First-principles data

Crystal & System & Method & Remark & Result \\
\hline
gas-phase reaction V(OtBu)4 + NH3 → V(NH2)(OtBu)3 + tBuOH & - & transition-state theory on ωB97M(2)//PBE0-D3(BJ) & not checked against measurements; the barrier from the reactants' complex may be much higher & log10 of the pseudo-first-order rate coefficient (s⁻¹) at 200 °C under 100 Pa of the co-reactant -7.5; log10 of the pseudo-first-order rate coefficient (s⁻¹) at 300 °C under 100 Pa of the co-reactant -5.7; log10 of the pseudo-first-order rate coefficient (s⁻¹) at 400 °C under 100 Pa of the co-reactant -4.5 \\
pair of neutral Si and Cd atoms in vacuum & lowest electronic state found, relative to the separated-atom limit & scalar-relativistic LDA & not checked against measurements & V(r = 1.8 Å) 2.299 eV; V(r = 2 Å) -0.011 eV; V(r = 2.2 Å) -0.963 eV; V(r = 2.4 Å) -1.246 eV \\